Calculations on a surface Ti atom (bonded to 2 H and 9 Ti, and to Si of the adsorbate; 0.2 Å above the adsorbate-free surface's top heavy atom) beside the adsorbed product of the step SiH4 → SiH3* + H* on uncovered (0001) face of titanium (surface coverage 0.84 nm⁻²) with r2SCAN+rVV10 (remark: the product may have lower forms) yield a min. Ti-H bond distance of 1.92 Å, a maximum Ti–H bond length of 1.97 Å, a d_min(Ti–Ti) of 2.85 Å, a largest bonded Ti–Ti distance of 3.00 Å and a titanium–silicon bond distance to the adsorbate of 2.60 Å.